DFT results

At the DFT-PBE level, rutile tungsten dioxide shows a density of 10.56 g/cm³, a mean distance to the nearest neighbour of 1.984 Å, a lattice constant a of 5.008 Å, a lattice constant c of 2.707 Å and a mean distance from W to its 6 nearest neighbours of 2.036 Å. Experiment gives WO2 (δ, P21/c) a density of 10.82 g/cm³ (theoretical (X-ray) density). According to SevenNet-0 (machine-learned potential), Nb3Ta3As2P4 (Pmm2, #25) ((2+2) SL) has a formation energy of -0.8 eV per atom. At the PET-MAD-S 1.6 (machine-learned potential) level, ZrHf3SiCN2 (Pm, #6) ((1+1) SL) shows a bulk modulus of 195 GPa. According to DFT-PBE, a sheet of MoTe2 (molybdenum ditelluride) (bilayer, one layer rotated by 180°, Te at the hollow site) has an ionization potential of 4.8 eV.